| Compound | System | Method | Remark | Result |
|---|---|---|---|---|
| yttrium-doped wurtzite AlN (4.17% of cation sites) | fully relaxed, single Al₄₆Y₂N₄₈ SQS | r²SCAN | the same calculation in r2SCAN+rVV10 missed its lab check | optical permittivity perpendicular to c 4.32; optical permittivity along c 4.49 |
| C2/m β-Ga₂O₃ with 2.78% I-for-O substitution (1.6×10²¹ dopants per cm³) | periodic array of neutral dopants, site beside 3 Ga (1 of them tetrahedral), at the undoped r2SCAN lattice, no spin-orbit coupling | HSE06 on r²SCAN geometries | not checked against measurements; forms that distort the whole host were lower; the Fermi level is uncertain | Fermi level above the conduction band edge 1.441 eV |
| substrate-free HfO₂ film 6 cation layers thick, cut parallel to the (100) plane of the antipolar Pbca crystal | indexing cell 10.0 × 5.2 × 5.0 Å, biaxial strain: +3%, adsorbates: none | one-shot HSE06 on r²SCAN+rVV10 orbitals and geometries | this method missed its lab check; it may have no barrier to the lower form; only metastable; the k-mesh can miss a band edge | ionisation energy (from the bulk band edge, mean of both faces) 8.79 eV |
| amorphous In2O3 | O atom (bonded to 5 In; to 4 In without the defect; 3.71 Å from the defect) at an O vacancy holding one H (charge +1; as H on metal; the missing O was bonded to 4 In; nearest metals In at 2.0 Å, In at 2.5 Å, In at 2.6 Å, In at 3.0 Å and In at 3.7 Å) | r²SCAN | not checked against measurements; a learned potential made the glass; without the cell's charged background, about 0.2 eV higher per unit of positive charge; with the core hole its sign may differ | initial-state O 1s binding-energy shift (relative to its element's mean in the defect-free film) 0.01 eV; initial-state O 1s binding-energy shift (relative to the same atom without the defect) 0.03 eV |
| Mo solute at the (11-22)[1-100] symmetrical tilt grain boundary in hcp Ru | 0.95 nm² per solute atom | RPBE | the same calculation in r2SCAN missed its lab check | segregation energy from a substitutional site in bulk Ru (negative if bound) (most stable site) -0.14 eV |
| [TaO(OH)₃(H₂O)₂](aq) + CH₄N₂O(aq) = [Ta(CH₄N₂O)(OH)₅](aq) + H₂O | ligand, in any protonation state: urea | ωB97M-V/SMD//B3LYP-D4 with no outer waters | not checked against measurements, and ωB97M-V/SMD's mean absolute error on binding constants is 8.1 log units | log10 of the equilibrium constant at 25 °C 2.6; standard Gibbs energy of reaction at 25 °C -15.0 kJ/mol |
| electron attachment to an isolated SnH(NH₂)₃ molecule with dissociation into neutral SnH(NH₂)₂ and the NH₂⁻ anion | - | r²SCAN-D4//ωB97X-D3(BJ) | not checked against measurements | thermochemical threshold energy at 0 K 2.31 eV |
| 4H-CSi | silicon-site vacancy, at a hexagonal (h) Si lattice site, total spin moment 2 μB in the 0 charge state and 3 μB in the -1 charge state, a metastable rather than ground state in the 0 charge state | r²SCAN | may be a broken-symmetry spin state; such energies were too low in their lab check | vertical emission energy if radiative (electron capture at charge 0) 1.54 eV; vertical photoionization energy (electron release from charge -1) 1.98 eV; vertical emission energy if radiative (hole capture at charge -1) 0.63 eV; vertical photoionization energy (hole release from charge 0) 1.06 eV |